Simulation summary

PBEsol+U predicts that a hole in MgO under strains of 0% and −1% has a carrier self-trapping energy (E<sub>st</sub>) of 0.232 eV, a hopping activation energy E<sub>a</sub> of 0.353 eV and an optical detrapping energy of 1.83 eV.
PBEsol with a tuned U predicts that an excess hole in strained rutile-structured SnO<sub>2</sub> (ε = +1.3%, −2.2%) has a carrier self-trapping energy (E<sub>st</sub>) of 0.139 eV, a hopping activation energy E<sub>a</sub> of 0.403 eV and an optical detrapping energy of 1.52 eV.